Within DFT-r2SCAN, PdRh5Te8 (space group F-43m) is found to have a free-carrier plasma energy without interband screening of 2.34 eV, a lowest plasmon energy of 17.77 eV, a solar absorptance at zero transmittance of 48 %, a fraction of daylight transmitted by a 10-nm-thick film of 26 % and an average imaginary part of the interband relative permittivity (800–2500 nm) of 26.

Within DFT-r2SCAN, RhSnZr (space group P-62c) is found to have an elastic stiffness C11 of 252 GPa, an elastic stiffness C12 of 119 GPa, an elastic stiffness C13 of 116 GPa, an elastic stiffness C33 of 196 GPa and an elastic stiffness C44 of 82.0 GPa.

Cl8Li3MnTl3 (space group R-3m) was studied in r2SCAN+U+rVV10 shifted to the HSE06 gap, where its long-wavelength index of refraction equals 1.94, its electronic dielectric constant equals 3.75, its refractive index n (λ = 589 nm) equals 1.99, its long-wavelength Δn equals 0.083, its Δn(589 nm) equals 0.091 and its Abbe number (νd) equals 22.

CrIr12Mn3 (space group P4/mmm) was studied in DFT-r2SCAN, where its formation energy per atom equals -0.24 eV/atom.

K2Li4O6U (space group P-3m1) was studied in r2SCAN shifted to the HSE06 gap+SOC, where its direct absorption edge (α = 1 μm⁻¹) equals 4.67 eV, its calculated excess of the optical onset over the energy gap equals 1.00 eV, its direct absorption edge (α = 10 μm⁻¹) equals 5.80 eV, its coefficient of direct absorption for 589 nm light equals 0.00 per μm and its ideal solar conversion efficiency of a 0.5 micron thick PV cell without phonon-assisted absorption equals 0.0 %.

Within r2SCAN+U+rVV10, Br6CrCsHg (space group P312) is found to have a CBM effective mass of 22.00 m_0.

C11H16N4O2S (space group P-1) was studied in r2SCAN+rVV10, where its formation energy per atom equals -0.15 eV/atom.

Within DFT-r2SCAN, Cu6PdZn (space group P-6m2) is found to have a nearest-neighbour spacing d(Cu–Cu) of 2.53 Å, a Cu–Zn nearest-neighbor distance of 2.58 Å and a Pd–Cu nearest-neighbor distance of 2.58 Å.

fergusonite LuNbO4 (space group C2/c) was studied in DFT-r2SCAN, where its effective mass mn* for electrons 9° away from the c axis equals 1.4 m_0, its conduction-band effective mass 9° off the bc-plane normal equals 2.1 m_0 and its electron effective mass along b equals 8.1 m_0.

Zn5Ge (space group Cmmm) was studied in DFT-r2SCAN, where its orbital-resolved DOS at EF for Zn 3d (eV⁻¹ per Zn atom) equals 0.009, its orbital-resolved DOS at EF for Ge 4s (eV⁻¹ per Ge atom) equals 0.040 and its orbital-resolved DOS at EF for Ge 4p (eV⁻¹ per Ge atom) equals 0.37.

Within DFT-r2SCAN, Nb3B2 (space group P4/mbm) is found to have a ρλ product along the least favorable axis of 17.5 ×10⁻¹⁶ Ω m².

Within DFT-HSE06, Ba3O9PuZr2 (space group P-3m1) is found to have a calculated band gap Eg of 3.74 eV.

Within DFT-r2SCAN, AlHfIr2 (space group P4/mmm) is found to have a ρλ product along the least favorable axis of 13.1 ×10⁻¹⁶ Ω m².

BaIn2Ga2 (space group I4/mmm) was studied in DFT-r2SCAN, where its mean atomic volume equals 25.9 Å^3/atom.

Ba2CaO6Pa (space group P21/c) was studied in DFT-HSE06, where its calculated band gap Eg equals 0.11 eV.

FeIKO6 (space group P312) was studied in DFT-r2SCAN, where its absolute value of eQV_zz/h at the oxygen nucleus equals 7.95 MHz and its highest zero-field quadrupole resonance frequency of the O nuclei equals 2.32 MHz.